Simulation summary

## scandium gallium aluminum nitride ScGaAlN3 [#107], on the lattice of ScInAlN3
PBEsol results
remark: doubtful
hole mass (harmonic mean over directions): 0.299 m_e

## Ca2SbH [#187], at 6 GPa
LDA results
mean electron effective mass: 1.03 m_e

## yttrium ruthenium silicide YRu2Si2 [#139]
PBE results
lowest optical phonon at the zone centre (negative if imaginary): 135.9 cm⁻¹

## EuNbO3 [Pm-3m]
LDA results
net magnetic moment: 1.36 μB/atom